cubic CrIr₂Ge in Fm3̄m
functional: HSE06
net magnetic moment μ: 1.01 Bohr magnetons per atom

HgBe4SSe4 in R3m
functional: TPSS
theoretical energy gap: 0.62 eV

orthorhombic oxygen difluoride in Pnma, under 6 GPa
functional: r²SCAN+D3(BJ)
remark: doubtful
longest O bond length in the first coordination shell: 1.414 angstrom

Zr4Pt4SnGeSi2 in Pm, -2.4% uniaxial strain along [001]
functional: PBE0-1/3
theoretical lowest direct bandgap: 2.421 eV

rhombohedral cesium hexafluoroiodate(V) in R3̄m
functional: HSE06
strong optical absorption onset E_onset at 10 μm⁻¹: 5.202 eV
optical reflectivity at a wavelength of 589 nm: 5.735 %
refractive index n (λ = 589 nm): 1.630
589 nm extinction coefficient: 0.000
refractive index n (λ = 193 nm): 1.017
193 nm extinction coefficient: 0.000

Cs2YbBrCl3 in Cmmm
functional: r²SCAN
cell volume per atom: 35.9 Å^3/atom

tetragonal Ti₂VSn in P4₂/mmc
functional: PBEsol
cell volume per atom: 16.5 Å^3/atom

CoPt5Zn4 in P4/mmm
functional: MACE-MPA-0 (machine-learned potential)
cell volume per atom: 14.3 Å^3/atom

orthorhombic Mg₄SSe₂Te in Ama2
functional: LDA
effective mass of electrons: 0.20 m_e

monoclinic Mg₂BeCd₂HgSe₆ in Pm
functional: SCAN
effective mass of electrons: 0.15 m_e

cubic Rb₂NaNF₆ in Fm3̄m, same cell size and shape as Cs₂NaNF₆
functional: r²SCAN
effective mass of electrons: 1.66 m_e

cubic SrCd₅ in F4̄3m
functional: PBEsol
minimum optical phonon frequency ω_min at the Γ point (imaginary modes negative): 42.79 1/cm

orthorhombic URh₂Si₂ in Fmmm
functional: HSE06
formation energy per atom: -1.23 eV per atom

monoclinic chromium(II) chloride in P2₁
functional: LDA
maximum site-projected spin moment: 3.992 μB
measured: CrCl2 (distorted rutile, Pnnm): ordered moment = 3.86 μB (for Cr)

BaSrIn2P2 in P-3m1
functional: LDA
compression modulus: 51 GPa

cubic LiMgAl₄ in F4̄3m
functional: HSE06
theoretical energy gap: 0.00 eV

monoclinic Y₂C₃N₆ in C2/m, biaxially strained by -1.2% in the (001) plane
functional: r²SCAN
longest C bond length in the first coordination shell: 1.242 angstrom
strain along the (001) plane normal: 0.435 %

tetragonal Y₂Ni₃InGe₄ in P4̄m2
functional: PBEsol
formation energy per atom: -0.64 eV per atom

orthorhombic MgCo₂O₃ in Cmmm
functional: r²SCAN
remark: doubtful: it includes the strain energy of another functional's geometry
formation energy per atom: -1.38 eV per atom

monoclinic Cd₄S₃Se in Pc
functional: HSE06
cell volume per atom: 26.4 Å^3/atom

hexagonal Gd₃Pt₂AuIn₃ in P6̄2m
functional: PBEsol
compression modulus: 102 GPa

monoclinic CoCr₂Se₄ in C2/m, biaxially strained by -1.5% in the (001) plane
functional: PBEsol
electronic DOS in a window of about ±0.2 eV centered on the Fermi energy: 0.736 states/eV per atom
spin polarization near the Fermi level: 0.19 %
maximum site-projected spin moment: 2.650 μB
average in-plane stress (tensile positive): -1.047 GPa

tetragonal Sc₂Co₄SnGe in P4/nmm
functional: PBEsol
formation energy per atom: -0.47 eV per atom

L12 Pd₃Sn in Pm3̄m, biaxially strained by -1% in the (001) plane
functional: LAK
theoretical energy gap: 0.00 eV

cubic K₂TiPoO₆ in Fm3̄m
functional: r²SCAN
cell volume per atom: 12.9 Å^3/atom

tetragonal Cs₃CrO₈ in I4̄2m
functional: revTPSS
net magnetic moment μ: 0.08 Bohr magnetons per atom

hexagonal MoReTe₄ in P6̄m2, under 4 GPa
functional: r²SCAN+rVV10
cell volume per atom: 23.9 Å^3/atom

Sc4Bi2PSe in P4/mmm
functional: PBEsol
compression modulus: 78 GPa

orthorhombic strontium stannate in Imma, biaxially strained by +2% in the (100) plane
functional: r²SCAN
effective mass of electrons: 0.32 m_e

cubic Zr₃InN in Pm3̄m
functional: PET-OMAD-S (machine-learned potential)
formation energy per atom: -1.02 eV per atom

orthorhombic Hf₃NbC₃N in Amm2, same cell size and shape as Hf₃ZrC₃N
functional: BEEF-vdW
electronic DOS in a window of about ±0.2 eV centered on the Fermi energy: 0.291 states/eV per atom

AlSc6InN8 in C2/m
functional: PBE0
theoretical lowest direct bandgap: 2.369 eV